Simulation summary

- orthorhombic Co2 Fe1 Pt3 [Cmmm, #65]: r²SCAN Fe 3d partial density of states at the Fermi level per eV per Fe atom 0.60, Co 3d partial density of states at the Fermi level per eV per Co atom 0.71, Pt 5d partial density of states at the Fermi level per eV per Pt atom 0.23
- Y3Zn4Si2 [C2/m]: r²SCAN Y 4d partial density of states at the Fermi level per eV per Y atom 0.81, Zn 3d partial density of states at the Fermi level per eV per Zn atom 0.012, Si 3p partial density of states at the Fermi level per eV per Si atom 0.13
- monoclinic La3 Pt5 [C2/m, #12]: r²SCAN La 5d partial density of states at the Fermi level per eV per La atom 0.42, La 4f partial density of states at the Fermi level per eV per La atom 0.042, Pt 5d partial density of states at the Fermi level per eV per Pt atom 0.17
- Ca8Ir2Pd [Cm]: r²SCAN Ca 3d partial density of states at the Fermi level per eV per Ca atom 0.45, Ir 5d partial density of states at the Fermi level per eV per Ir atom 0.24, Pd 4d partial density of states at the Fermi level per eV per Pd atom 0.10
- VPd2Pt6 [C2/m]: r²SCAN V 3d partial density of states at the Fermi level per eV per V atom 0.83, Pd 4d partial density of states at the Fermi level per eV per Pd atom 0.69, Pt 5d partial density of states at the Fermi level per eV per Pt atom 1.12
- Sr3Rh2Zn [R-3c]: r²SCAN Sr 4d partial density of states at the Fermi level per eV per Sr atom 0.29, Rh 4d partial density of states at the Fermi level per eV per Rh atom 0.25, Zn 3d partial density of states at the Fermi level per eV per Zn atom 0.008
- tetragonal Fe2 Hf3 Rh1 [P4/mmm, #123]: r²SCAN Hf 5d partial density of states at the Fermi level per eV per Hf atom 0.32, Fe 3d partial density of states at the Fermi level per eV per Fe atom 0.41, Rh 4d partial density of states at the Fermi level per eV per Rh atom 0.40
- tetragonal Ca1 Ge1 Rh1 [P4/nmm, #129]: r²SCAN Ca 3d partial density of states at the Fermi level per eV per Ca atom 0.49, Rh 4d partial density of states at the Fermi level per eV per Rh atom 0.39, Ge 4s partial density of states at the Fermi level per eV per Ge atom 0.030, Ge 4p partial density of states at the Fermi level per eV per Ge atom 0.36
- CuInCrTe3 [P21/m]: r²SCAN+rVV10 Cu 3d partial density of states at the Fermi level per eV per Cu atom 0.21, In 5s partial density of states at the Fermi level per eV per In atom 0.18, In 5p partial density of states at the Fermi level per eV per In atom 0.060, Cr 3d partial density of states at the Fermi level per eV per Cr atom 0.24, Te 5s partial density of states at the Fermi level per eV per Te atom 0.008, Te 5p partial density of states at the Fermi level per eV per Te atom 0.40
- monoclinic As4 Ni3 Pd1 Ti1 Zr2 [Pm, #6]: r²SCAN Zr 4d partial density of states at the Fermi level per eV per Zr atom 0.20, Ti 3d partial density of states at the Fermi level per eV per Ti atom 0.33, Ni 3d partial density of states at the Fermi level per eV per Ni atom 0.16, Pd 4d partial density of states at the Fermi level per eV per Pd atom 0.062, As 4s partial density of states at the Fermi level per eV per As atom 0.004, As 4p partial density of states at the Fermi level per eV per As atom 0.065
- TcOCl2 [C2/m]: r²SCAN+rVV10 Tc 4d partial density of states at the Fermi level per eV per Tc atom 1.02, O 2p partial density of states at the Fermi level per eV per O atom 0.34, Cl 3p partial density of states at the Fermi level per eV per Cl atom 0.091
- orthorhombic Ca1 Ga1 Pd1 [Pnma, #62]: r²SCAN Ca 3d partial density of states at the Fermi level per eV per Ca atom 0.39, Pd 4d partial density of states at the Fermi level per eV per Pd atom 0.23, Ga 4s partial density of states at the Fermi level per eV per Ga atom 0.049, Ga 4p partial density of states at the Fermi level per eV per Ga atom 0.88
- SrIn [I4/mmm]: r²SCAN Sr 4d partial density of states at the Fermi level per eV per Sr atom 0.34, In 5s partial density of states at the Fermi level per eV per In atom 0.032, In 5p partial density of states at the Fermi level per eV per In atom 0.53
- tetragonal Pt4 Si3 Y2 Zn1 [P4̄m2, #115]: r²SCAN Y 4d partial density of states at the Fermi level per eV per Y atom 0.65, Pt 5d partial density of states at the Fermi level per eV per Pt atom 0.34, Zn 3d partial density of states at the Fermi level per eV per Zn atom 0.014, Si 3p partial density of states at the Fermi level per eV per Si atom 0.33
- monoclinic Ba3 La1 O9 Pt2 [C2/c, #15]: r²SCAN Ba 5d partial density of states at the Fermi level per eV per Ba atom 0.068, La 5d partial density of states at the Fermi level per eV per La atom 0.039, La 4f partial density of states at the Fermi level per eV per La atom 0.035, Pt 5d partial density of states at the Fermi level per eV per Pt atom 1.22, O 2p partial density of states at the Fermi level per eV per O atom 0.35
- cubic Al4 Sc1 Zr1 [F4̄3m, #216]: r²SCAN Sc 3d partial density of states at the Fermi level per eV per Sc atom 0.49, Zr 4d partial density of states at the Fermi level per eV per Zr atom 1.00, Al 3p partial density of states at the Fermi level per eV per Al atom 0.056